{"compound": "Cr2HfZr2S8", "space_group": "C2/m", "method": "r²SCAN", "remark": "doubtful", "formation energy per atom [eV/atom]": -1.50}
{"compound": "Sc2IrCoGa4", "space_group": "No. 38", "method": "WC", "remark": "doubtful: it includes the strain energy of another functional's geometry", "formation energy per atom [eV/atom]": -0.65}
{"compound": "C12H24N2S2", "space_group": "No. 2", "method": "PBEsol+D3(BJ)", "remark": "doubtful: it includes the strain energy of another functional's geometry", "formation energy per atom [eV/atom]": -0.18}
{"compound": "CoAuAl", "space_group": "No. 216", "method": "r²SCAN", "remark": "not the ground state", "formation energy per atom [eV/atom]": 0.08}
{"compound": "La2InTe", "space_group": "No. 74", "method": "MACE-MPA-0 (machine-learned potential)", "formation energy per atom [eV/atom]": -0.97}
{"compound": "Ca2OsBiO6", "space_group": "No. 148", "method": "GGA-PBEsol", "formation energy per atom [eV/atom]": -1.91}
{"compound": "Sr2InBi5", "space_group": "No. 139", "system": "started as Fmmm", "method": "BLYP", "formation energy per atom [eV/atom]": -0.43}
{"compound": "Cd2SnPbAs2Sb2", "space_group": "P1", "method": "AM05", "remark": "doubtful: it includes the strain energy of another functional's geometry", "formation energy per atom [eV/atom]": 0.01}
{"compound": "CaZn2S3", "space_group": "C2/m", "method": "GGA-PBEsol", "formation energy per atom [eV/atom]": -1.07}
{"compound": "PbCdTe2", "space_group": "No. 12", "method": "LDA", "remark": "doubtful: it includes the strain energy of another functional's geometry", "formation energy per atom [eV/atom]": -0.29}
{"compound": "ZnWSe4", "space_group": "No. 15", "method": "r2SCAN+rVV10", "formation energy per atom [eV/atom]": -0.26}
{"compound": "SrInVF6", "space_group": "No. 149", "method": "r²SCAN", "formation energy per atom [eV/atom]": -3.20}
{"compound": "PdHF6", "space_group": "C2/m", "method": "PET-MAD-S 1.6 (machine-learned potential)", "remark": "doubtful: it includes the strain energy of another functional's geometry", "formation energy per atom [eV/atom]": -1.22}
{"compound": "In2Al3PAs4", "space_group": "No. 44", "method": "PET-OMat-S (machine-learned potential)", "formation energy per atom [eV/atom]": -0.38}
{"compound": "CaMgTeSO8", "space_group": "No. 156", "method": "LDA", "remark": "doubtful: it includes the strain energy of another functional's geometry", "formation energy per atom [eV/atom]": -2.06}
{"compound": "KP6", "space_group": "Pm-3m", "method": "PET-OMAD-S (machine-learned potential)", "formation energy per atom [eV/atom]": 0.45}
{"compound": "FeCo2Pd5", "space_group": "No. 65", "method": "HSE06", "remark": "doubtful: it includes the strain energy of another functional's geometry", "formation energy per atom [eV/atom]": -0.32}
{"compound": "Nb2NiBi", "space_group": "No. 11", "method": "HSE06", "formation energy per atom [eV/atom]": 0.04}
{"compound": "TaPt2Ni", "space_group": "No. 139", "method": "BEEF-vdW", "formation energy per atom [eV/atom]": -0.62}
{"compound": "Ru4NiPt3Al8", "space_group": "No. 139", "method": "r2SCAN-L", "remark": "doubtful: it includes the strain energy of another functional's geometry", "formation energy per atom [eV/atom]": -0.88}
{"compound": "LiNbS3", "space_group": "No. 148", "method": "MACE-MPA-0 (machine-learned potential)", "formation energy per atom [eV/atom]": -0.97}
{"compound": "CrMo2SiN2", "space_group": "No. 99", "method": "BEEF-vdW", "formation energy per atom [eV/atom]": -0.15}
{"compound": "Sc2MnZrO6", "space_group": "No. 146", "method": "BEEF-vdW", "remark": "doubtful: it includes the strain energy of another functional's geometry", "formation energy per atom [eV/atom]": -3.12}
{"compound": "GeS2 (germanium disulfide)", "space_group": "No. 152", "method": "LDA", "remark": "doubtful: it includes the strain energy of another functional's geometry", "formation energy per atom [eV/atom]": -0.32, "measured": "GeS2 (phase not stated): formation enthalpy -125.4 kJ/mol (298 K)"}
{"compound": "SrAuCdGe2", "space_group": "No. 119", "method": "RPA@r2SCAN", "formation energy per atom [eV/atom]": -0.39}
{"compound": "Cr2AlC (chromium aluminum carbide)", "space_group": "No. 160", "method": "MACE-MPA-0 (machine-learned potential)", "formation energy per atom [eV/atom]": -0.20}
{"compound": "Mo3VS2Se6", "space_group": "No. 156", "method": "r2SCAN+rVV10", "remark": "doubtful: it includes the strain energy of another functional's geometry", "formation energy per atom [eV/atom]": -0.64}
{"compound": "BaSn2Te3", "space_group": "No. 164", "method": "SCAN", "remark": "doubtful: it includes the strain energy of another functional's geometry", "formation energy per atom [eV/atom]": -0.74}
{"compound": "Pd2CuSn", "space_group": "No. 123", "method": "RPA@r2SCAN", "remark": "doubtful: it includes the strain energy of another functional's geometry", "formation energy per atom [eV/atom]": -0.45}
{"compound": "Sc4SnSb2Se", "space_group": "No. 121", "method": "SCAN+rVV10", "remark": "doubtful: it includes the strain energy of another functional's geometry", "formation energy per atom [eV/atom]": -0.60}
{"compound": "CaZnO2", "space_group": "No. 59", "method": "GGA-PBEsol", "formation energy per atom [eV/atom]": -2.20}
{"compound": "La2Ir3Pd4", "space_group": "Fmmm", "method": "HSE06", "remark": "doubtful: it includes the strain energy of another functional's geometry", "formation energy per atom [eV/atom]": -0.67}